First-principles data

acac-covered Mo(321), 1.11 nm² cell, acac: acetylacetonate by rev-vdW-DF2 => Φ(θ = 3.6 nm⁻²) 2.79 eV, average Bader charge per adsorbate at a coverage of 3.6 nm⁻² -1.34 e
Ru (space group P6_3/mmc, no. 194), free-standing (11-20) slab, 1.35 nm thick,, 10 ML thick by PBEsol on rescaled r2SCAN geometries (remark: this method missed its lab check on elements' work functions) => work function 4.54 eV